PBEsol gives Sr2Ta2O7 (strontium pyrotantalate) in Cmc21 ([010] axis strained uniaxially by +0.75%) an effective mass of electrons of 0.67 mₑ.
r2SCAN gives Hf2ZrGeO8 in P-42m an effective mass of electrons of 1.65 mₑ.
r2SCAN predicts that Hf3Si2GeN8 in Cm (external pressure of 10 GPa) has an effective mass of electrons of 0.27 mₑ.
PBEsol predicts that CsCl-type strontium telluride (external pressure of 2 GPa) (remark: doubtful: the gap is so narrow that the bands may be inverted) has an effective mass of electrons of 0.35 mₑ.
PBEsol+D3(BJ) predicts that ZnTe (zinc telluride) (applied [110]–[001] shear of +1.2%) has an effective mass of electrons of 0.09 mₑ. As measured, unstrained ZnTe (cubic (Td), F-43m) has an electron mass of 0.12 m_e (single crystal).
HSE06+D3(BJ) gives C14H16N2S6 in P-1 (external pressure of 4 GPa) an effective mass of electrons of 1.30 mₑ.
PBEsol predicts that PtSiS in Pca21 has an effective mass of electrons of 0.28 mₑ.
rev-vdW-DF2 predicts that In2Zn2O5 in P-3m1 (in the unit cell of Sc2Zn2O5) has an effective mass of electrons of 0.19 mₑ.
WC predicts that SrPbMgH6 in P3m1 has an effective mass of electrons of 0.29 mₑ.
optB88-vdW gives CdZn4Se5 in I-4m2 an effective mass of electrons of 0.09 mₑ.
rev-vdW-DF2 predicts that C2H4O2SSe in Pc has an effective mass of electrons of 1.03 mₑ.
MS2 gives CdZrSi2O7 in C2 an effective mass of electrons of 0.53 mₑ.
r2SCAN gives Y2Al3BN6 in R3 (remark: doubtful) an effective mass of electrons of 0.37 mₑ.
r²SCAN+D3(BJ)-ATM predicts that C6H12N2O8 in P-1 (external pressure of 6 GPa) (remark: doubtful) has an effective mass of electrons of 2.77 mₑ.
r2SCAN gives BaLuAuS2Te in Cmcm an effective mass of electrons of 0.65 mₑ.
rVV10 gives C4H6N4O3S2 in P-1 an effective mass of electrons of 2.68 mₑ.
HSE06 predicts that Mg2AlBiO6 in R3 (+1.6% equibiaxial strain in (0001)) has an effective mass of electrons of 0.42 mₑ.
r2SCAN predicts that CoNb2O6 (cobalt niobate) in C2/m (remark: doubtful: the run may have ended in a false, metastable or unconverged electronic or spin state) has an effective mass of electrons of 2.10 mₑ.
r²SCAN+D3(BJ) predicts that C5H5ClIN in P21/m (-1.5% uniaxial strain along [001]) (remark: doubtful) has an effective mass of electrons of 2.72 mₑ.
PBEsol gives HfSnO4 in P-4m2 (external pressure of 3 GPa) an effective mass of electrons of 0.29 mₑ.
LDA gives PtSSe in P63mc (in the unit cell of HfSSe) an effective mass of electrons of 0.29 mₑ.
SCAN gives Lu2ScNbO7 in Cm (remark: doubtful) an effective mass of electrons of 2.81 mₑ.
GLLB-SC gives CuCNS in P63mc (remark: doubtful) an effective mass of electrons of 0.83 mₑ.
PBEsol predicts that y-yttrium pyrosilicate (-0.5% equibiaxial strain in (010)) has an effective mass of electrons of 0.47 mₑ.
r²SCAN+D3(BJ) gives Hf2ZrSn2Se10 in P-3m1 an effective mass of electrons of 0.44 mₑ.
r2SCAN predicts that Ca2PdH4 in I4/mmm has an effective mass of electrons of 0.24 mₑ.
LAK predicts that PbCO3 in Pmmn (on the lattice of BaCO3) (remark: doubtful) has an effective mass of electrons of 1.10 mₑ.
r2SCAN predicts that ordered Zr3Mo0.5W0.5N6 in Cm ([010] axis strained uniaxially by +1.5%) has an effective mass of electrons of 0.97 mₑ.
r²SCAN+rVV10 predicts that stibnite Sb2S3 in Pnma (+2.25% shear strain between [001] and [010]) has an effective mass of electrons of 0.40 mₑ.
PBEsol predicts that Sr2GeO4 (strontium orthogermanate) in Fddd has an effective mass of electrons of 0.39 mₑ.
r2SCAN gives RbMgCuTe2 in I-4m2 (under uniaxial strain of +3% in the [110] direction, other dimensions fixed) an effective mass of electrons of 0.20 mₑ.
HSE06 gives Li2AgF3 in P-3m1 (at 4.5 GPa) (remark: doubtful: two programs disagree under PBEsol) an effective mass of electrons of 1.17 mₑ.